* hexagonal BN, Be-on-B substitution next to a C-on-N substitution, at the measured lattice, charge +1, spin 1/2, about Cs symmetry, nucleus: B with 3 N at 1.44 to 1.46 Å, 1.46 Å from the atom with the most spin, mean of 2 alike, the higher in isotropic coupling's size of 2 such: r2SCAN on HSE06 geometries nuclear quadrupole coupling constant of ¹¹B 3.81 MHz, N↑ − N↓ in the atom's Voronoi cell -0.002 electrons